{"compound": "interstitial H near the interface of pseudomorphic Ge on Si(001)", "system": "7.3 Å into Ge, measured from interface 1, 2 Ge bonds (q = +1), 1 Ge bonds (q = -1)", "method": "TASK", "remark": "one site in one model; shallow levels aren't counted", "stable defect charge state q from VBM to CBM of Ge [e]": -1}
{"compound": "gas-phase dissociative ionization e⁻ + YCl2(NHtBu) → YCl2 + NHtBu⁺ (rearranged) + 2 e⁻", "method": "B2GP-PLYP-D3(BJ)//ωB97X-D3(BJ)", "remark": "not checked against measurements", "thermochemical threshold at 0 K [eV]": 9.02}
{"compound": "elementary step SiH3CH3* → SiH2CH3* + H* on Mo3Si(110) (Si termination) with N(CH3)2 pre-adsorbed at 3.7 per nm²", "system": "periodic surface cell of 1.35 square nanometres", "method": "harmonic transition-state theory on RPBE//rev-vdW-DF2", "remark": "the layer rearranges into a higher form than its reference, and a lower one may exist; the search may have missed a lower arrangement of the layer", "log10 kf(200 °C) in s⁻¹": 10.6, "log10 kf(300 °C) in s⁻¹": 11.1, "log10 kf(400 °C) in s⁻¹": 11.5, "log10 of the site-normalized backward rate constant in s⁻¹ at unit coverages, 300 °C": 10.8, "log10 of the unblocked reaction probability per gas-surface encounter at 300 °C (no blocking by the layer)": -3.2}
{"compound": "zinc-blende gallium(III) arsenide", "space_group": "F-43m", "system": "tin-vacancy pair (Sn_Ga–V_Ga), charge -1, spin 1/2, about C1 symmetry, nucleus: As with 4 Ga at 2.45 to 2.48 Å, 4.07 Å from the atom with the most spin, the lower in isotropic coupling's size of 2 such", "method": "r²SCAN on HSE06 geometries", "remark": "probably depends on the cell's size; sensitive to the k-mesh", "N↑ − N↓ in the atom's Voronoi cell [electrons]": 0.037}
{"compound": "NH* → H* + N* on NH-precovered Ru(10-15) (8.9 NH/nm²)", "system": "periodic surface cell of 1.35 square nanometres", "method": "optB88-vdW//rev-vdW-DF2", "remark": "the same calculation in rev-vdW-DF2 missed its lab check on clean surfaces' barriers; the layer rearranges into a higher form than its reference, and a lower one may exist", "forward activation barrier from the adsorbed reactant [eV]": 0.95, "ETS − E(separately adsorbed products) [eV]": 0.91, "TS energy shift, covered minus clean surface, gas-referenced [eV]": 0.83}
{"compound": "MoSi2", "space_group": "I4/mmm", "system": "dissolved Cd, rich limits set by the pure elements or spontaneous vacancies, ignoring other compounds", "method": "RPBE on r²SCAN geometries", "remark": "the same calculation in r2SCAN missed its lab check; may not be converged with the cell's size; this route is in doubt", "Q (V_Si mechanism, equilibrium, Mo-rich, from the most stable site) [eV]": 2.24, "equilibrium activation energy for diffusion by the Si vacancy mechanism, relative to its most stable site (Si-rich limit) [eV]": 2.93}
{"compound": "antipolar orthorhombic (Pbca) HfO2 with Y on 6.25% of the cation sites and Ta on 6.25% of the cation sites", "system": "clamped to the polar phase's (001) plane at +2% biaxial strain, in its own lowest orientation, one quasi-random Hf28Y2Ta2O64 cell", "method": "HSE06 on r²SCAN+rVV10 geometries", "remark": "not checked against measurements", "theoretical band-gap energy (counting any defect levels) [eV]": 5.27}
{"compound": "amorphous In-Ga oxide (In:Ga = 1:2)", "system": "O atom (bonded to 1 In and 2 Ga; 2.77 Å from the defect) at interstitial H (charge -1; as H on metal; nearest metals Ga at 1.6 Å, In at 1.9 Å, Ga at 2.9 Å, Ga at 3.3 Å and In at 3.6 Å)", "method": "LAK on r²SCAN geometries", "remark": "such values missed their lab check; a learned potential made the glass; usually not the lowest form at this charge", "¹⁷O C_Q [MHz]": 4.67}
{"compound": "one H2O molecule on suspended single-layer hexagonal BN containing a triangular four-atom vacancy, one N and its three neighbours removed, with 6 edge atoms each passivated by a single H", "system": "at the equilibrium physisorption geometry", "method": "r²SCAN+rVV10", "shortest H(molecule)–N(sheet) distance [angstrom]": 2.45, "r_max(O–H) of the molecule [angstrom]": 0.969, "maximum displacement of the membrane atoms [angstrom]": 0.24, "total m_spin [μ_B]": 0.00}
{"compound": "complex of hydrogen with silicon-site boron close to where HfO2 meets (001)-oriented Si", "system": "at a depth of 3.1 Å in Si, measured from interface 1 between its upper (001) face and HfO2", "method": "HSE06 hybrid DFT", "remark": "one site in one model", "integrated spin density in charge state -1 [μ_B]": 1, "largest atomic Hirshfeld spin population, on Si, charge state -1 [μ_B]": 0.22}
{"compound": "bare monoclinic ZrO2(-111)", "system": "surface Zr atom (bonded to 6 O, and to O of the adsorbate; 1.3 Å below the adsorbate-free surface's top heavy atom) beside intact adsorbed H2O2, coverage 0.75 per nm²", "method": "r²SCAN on r²SCAN+rVV10 geometries", "remark": "at best metastable, as a reacted form is lower", "Zr Bader charge (ground state) [e]": 2.65, "Zr Bader charge (core-hole state, incl. hole charge) [e]": 2.68}
{"compound": "baddeleyite-type hafnium dioxide", "system": "indium-niobium pair (In_Hf–Nb_Hf), charge +1, spin 1/2, about C1 symmetry, nucleus: Hf with 7 O at 2.04 to 2.23 Å, 2.23 Å from the atom with the most spin", "method": "PBEsol on HSE06 geometries", "N↑ − N↓ in the atom's Voronoi cell [electrons]": -0.009}